Calculated properties

Zr3Pd3Sb4 (I-43d); DFT (r2SCAN); electrons per atom (filled shells, Zr 4d) 3.0; band centre from the valence band top (filled shells, Zr 4d) -2.14 eV; electrons per atom (filled shells, Pd 4d) 9.2; band centre from the valence band top (filled shells, Pd 4d) -3.84 eV; electrons per atom (filled shells, Sb 5s) 1.6; band centre from the valence band top (filled shells, Sb 5s) -9.49 eV
Y₂Sc₂C (yttrium scandium carbide) (No. 164); DFT (r2SCAN); field gradient Vzz (C) 0.49 ×10²¹ V/m²; field gradient's asymmetry (C) 0.00